DFT results

With B3LYP-D4/C-PCM, we obtain for the first transition state of Ga-P bond breaking in the aqueous etching of GaP by H$_3$PO$_4$ (modeled with the Ga(OH)$_2$(H$_2$O)-PH$_2$ cluster) (4 further explicit waters, etchant at 1 mol/L, a path on which the metal first binds the new group; at this point: Ga-O forms) a Ga-P distance (bond to the leaving group) of 2.318 Å, a magnitude of the imaginary frequency of 89 cm-1, a Ga-O distance (forming bond) of 2.596 Å and an angle between the forming bond and the bond to the leaving group of 85 degrees.